Calculated properties

Within r²SCAN+rVV10, a C atom (bonded to H, 2 C and Mg; C-C 1.41 to 1.42 Å, C-Mg 2.48 Å; one of 5 alike) of intact adsorbed MgCp2 on 0.5 ML O(3-fold hollow)/Mo(110)-(2×1) (coverage 0.89 per nm²) (remark: partly dissociated, with a bond stretched by over 18%) is found to have a d_C-H of 1.08 angstrom and a height along the surface normal, measured from the adsorbate-free slab's topmost heavy atom of 2.2 angstrom.